{"compound": "AuGaSeTe", "space_group": "No. 99", "method": "AM05", "average DOS within approximately ±0.2 eV of the Fermi level [states/eV per atom]": 0.461, "avg. Fermi velocity vF [10⁵ m/s]": 6.795}
{"compound": "ReSeTe", "space_group": "No. 187", "method": "PBEsol", "average DOS within approximately ±0.2 eV of the Fermi level [states/eV per atom]": 0.967, "maximum spin magnetic moment on a single atom [Bohr magnetons]": 0.000, "DOS spin polarization near EF [%]": 10.74}
{"compound": "HfNbC2", "space_group": "P4/mmm", "method": "WC", "average DOS within approximately ±0.2 eV of the Fermi level [states/eV per atom]": 0.304, "avg. Fermi velocity vF [10⁵ m/s]": 6.999}
{"compound": "NbReS4", "space_group": "No. 187", "method": "PBE+D3(BJ)", "average DOS within approximately ±0.2 eV of the Fermi level [states/eV per atom]": 0.763}
{"compound": "Zn2BiBr", "space_group": "No. 156", "method": "LDA (VWN)", "average DOS within approximately ±0.2 eV of the Fermi level [states/eV per atom]": 0.183, "avg. Fermi velocity vF [10⁵ m/s]": 4.306}
{"compound": "ordered W0.5Mo0.5N", "space_group": "No. 51", "method": "LDA", "average DOS within approximately ±0.2 eV of the Fermi level [states/eV per atom]": 0.437}
{"compound": "ordered Sr0.5Ca0.5Ni2As2", "space_group": "No. 12", "system": "uniaxial [100] strain of +2%", "method": "PBEsol", "average DOS within approximately ±0.2 eV of the Fermi level [states/eV per atom]": 0.538, "energy relative to the unstrained structure [meV per atom]": 2.049, "uniaxial stress (tension positive) [GPa]": 1.903}
{"compound": "D022 niobium trialuminide", "system": "uniaxial [001] strain of +2.4%", "method": "PBEsol", "average DOS within approximately ±0.2 eV of the Fermi level [states/eV per atom]": 0.141, "energy relative to the unstrained structure [meV per atom]": 7.166, "uniaxial stress (tension positive) [GPa]": 6.210}